Computed values

At the TM level, PtVSe2Te2 (Cm) (↑↑↓ spin order) shows a net magnetization of 0.06 Bohr magnetons per atom.

According to DFT (r2SCAN), Ni5Pd2Fe (I4/mmm) (under 1.5 GPa) has a net magnetization of 0.88 Bohr magnetons per atom.

According to DFT (PBEsol), Hg2FeSeTe2 (C2/m) has a net magnetization of 0.03 Bohr magnetons per atom.

At the HSE03 level, Ni2Pt2Fe3Mn3 (P4mm) (under 3 GPa) shows a net magnetization of 2.28 Bohr magnetons per atom.

According to BEEF-vdW, ZnV2O4 (I41/amd) (at 6 GPa) has a net magnetization of 0.00 Bohr magnetons per atom.

At the LDA (VWN) level, Pt2Co (I4/mmm) (constrained to the CoCu2 lattice) shows a net magnetization of 0.60 Bohr magnetons per atom.

According to BEEF-vdW, BiGd4SbN4 (P4/mmm) (constrained to the Gd4BiSbO4 lattice) has a net magnetization of 2.47 Bohr magnetons per atom.

According to rev-vdW-DF2, CoFCl (P21/m) (collinear uudd ordering) has a net magnetization of 0.00 Bohr magnetons per atom.

At the DFT (PBEsol) level, Ni4Pt4Fe (I4/mmm) ([100] axis strained uniaxially by -0.8%) shows a net magnetization of 0.76 Bohr magnetons per atom.

At the DFT (PBEsol) level, Al5IrFe4 (P4/mmm) (biaxially strained by -1.6% in the (001) plane) shows a net magnetization of 0.25 Bohr magnetons per atom.

According to WC, L12 Pd3Fe (ferromagnetic) has a net magnetization of 1.07 Bohr magnetons per atom. Measurements on Pd3Fe (Cu3Au type, Pm-3m) find a saturation moment per atom of 1.09 μB (0 K, ordered state).

According to AM05, Co7Al (Fm-3m) has a net magnetization of 1.12 Bohr magnetons per atom.

According to DFT (PBEsol), Sn2NiPd4Co (Amm2) (constrained to the AuPd4NiSn2 lattice) has a net magnetization of 0.18 Bohr magnetons per atom.

At the PBEsol+SOC level, Fe2CoSe4 (C2/m) shows a net magnetization of 0.35 Bohr magnetons per atom.

At the DFT (r2SCAN) level, Zn2Ni3Pt3 (Pmmm) shows a net magnetization of 0.32 Bohr magnetons per atom.

At the hybrid DFT (HSE06) level, AlCu6Ti5 (Immm) (biaxially strained by +1.6% in the (010) plane) shows a net magnetization of 0.42 Bohr magnetons per atom.

According to DFT (r2SCAN), Ir2USi2 (P4/nmm) (remark: not the ground state; doubtful: the cell isn't fully relaxed) has a net magnetization of 0.50 Bohr magnetons per atom.

At the DFT (r2SCAN) level, HoIr3Cu2 (P6/mmm) (on the lattice of HoCo3Cu2) shows a net magnetization of 0.74 Bohr magnetons per atom.

At the DFT (PBEsol) level, Cr5Te6Se2 (C2/m) shows a net magnetization of 1.09 Bohr magnetons per atom.

According to DFT (r2SCAN), IrUSi (Pnma) has a net magnetization of 0.59 Bohr magnetons per atom.

According to DFT (PBEsol), Ni4CoFe3 (C2/m) (constrained to the Fe3CoPd4 lattice) (remark: doubtful) has a net magnetization of 1.62 Bohr magnetons per atom.

According to r2SCAN-L, Heusler AlCo2Ti (Fm-3m) has a net magnetization of 0.25 Bohr magnetons per atom. Measurements on AlCo2Ti (Fm-3m) find a saturation moment per atom of 0.177 μB (L2_1).

At the LDA+U level, Na3CrO4 (I-42m) shows a net magnetization of 0.12 Bohr magnetons per atom.

At the hybrid DFT (HSE06) level, plutonium triiodide (PuI3) (P63/m) shows a net magnetization of 1.25 Bohr magnetons per atom.